Calculated properties

monoclinic Ca₄SrBaO₆ [C2/m] | GGA-PBEsol | energy of mixing from SrCa2O3 and BaCa2O3 in the P-3m1 structure: 8.005 meV/atom